DFT results

Within PBEsol, the band of the bend of OH bonded to Si (mixed with the Si-O stretch of OH bonded to Si; motion of the slab's own bonds; the 3rd highest in wavenumber of 3 such; one mode per cell) at the reacting site before the step B-O-H* + HfCl4 → B-O-HfCl3* + HCl (earlier: BCl3 binds at O-H and loses Cl as HCl, then H2O replaces the grafted group's Cl with OH, releasing HCl (twice)) on α-cristobalite SiO2(101) with 4.9 single silanols per nm² (1.6 nm² cell) (remark: not checked against measurements) is found to have an I<sub>IR</sub> per cell (E ⊥ surface) of 33 km/mol.